{"compound": "amorphous form of InGaZnO₄", "system": "In atom (bonded to 5 O; 3.68 Å from the defect) at interstitial H (charge +1; as a hydroxyl; nearest metals Ga at 2.3 Å, Zn at 2.5 Å, Zn at 2.5 Å, In at 2.6 Å and Zn at 2.7 Å)", "method": "LAK on r2SCAN geometries", "remark": "such values missed their lab check, which had only other elements; a learned potential made the glass", "indium-115 quadrupolar coupling C_Q [MHz]": 248}